DFT results

Compound  Space group  Theory  ΔEf [eV/atom]
TiNb7N8  Pmm2  PBEsol  -1.43
In4Si3GeO14  R-3m  SevenNet-0+D3(BJ) (machine-learned potential)  -2.14
CdZn4SSe4  Imm2  PET-OMAD-S+D3(BJ) (machine-learned potential)  -0.62
In2ScSbSe3Te3  Imm2  PET-OMat-S (machine-learned potential)  -0.47